First-principles data

1. rhombohedral strontium lanthanum iron oxide (SrLaFe₂O₆) in R32, rhombohedral: DFT-PBE (remark: doubtful: it includes the strain energy of another functional's geometry) formation energy -2.3 eV/atom
2. trigonal GaBN₂ in P3m1, trigonal, (0001) biaxial strain, ε = +1.6%: HSE06@PBE calculated smallest direct gap 4.497 eV
3. HfNbN2 in P-1: PET-MAD-S 1.6 (machine-learned potential) volume 11 Å³/atom
4. orthorhombic tin zirconium titanium oxide (Sn₂ZrTiO₆) in Amm2, orthorhombic: WC (remark: doubtful: it relaxed to a cell whose proportions differ from the given one's by over 8%) mean electron effective mass 0.29 m_e
5. HgGeSe2 in Pmn21, -1.2% biaxial strain in the (001) plane: DFT-PBE (remark: doubtful: it relaxed to a cell whose proportions differ from the given one's by over 8%) mean electron effective mass 0.33 m_e
6. GeSi3O8 in P2/m: DFT (LDA) calculated band gap 4.0 eV
7. LiBaBi in P-6m2: DFT-PBEsol lattice constant a 4.857 Å, lattice constant c 4.787 Å, density 5.998 g/cm³, mean distance to the nearest neighbour 3.098 Å
8. tetragonal HfSnSi₂O₈ in I4̄m2, tetragonal, shear strain of +1.5% between the [100] and [001] directions: DFT-PBE lowest optical phonon at the zone centre (negative if imaginary) 141.6 cm⁻¹, mean electronic relative permittivity 3.981, long-wavelength refractive index (mean over directions) 1.995